* clean W(110), reaction [C2H3O2]* + HfCpCl3 → Cl* + [C2H3O2]Hf(C5H5)Cl2* (HfCpCl3 = trichloro(cyclopentadienyl)hafnium) at a full inhibitor layer of acetic acid (bound by AcOH → C2H3O2* + ½ H2; 7.4 per nm²), less one molecule per cell,, 1.48 nm² surface unit cell: rev-vdW-DF2//r2SCAN+rVV10 (remark: not checked against measurements; an unconfirmed saddle) ETS − E(separated reactants) 2.08 eV, surface reaction barrier starting from the adsorbed state 2.44 eV